* the gas-phase protolysis BBr2Cl + HCl → BBrCl2 + HBr: ωB97X-D3(BJ) reacting B-Br bond length in reactant 1 1.90 Å, Mayer bond order of the first reactant's reacting boron–bromine bond 1.36, B Hirshfeld charge (first reactant) 0.11 e, length of the reacting H–Cl bond in the second reactant 1.28 Å, second-reactant Mayer bond order for the H–Cl bond that undergoes reaction 0.99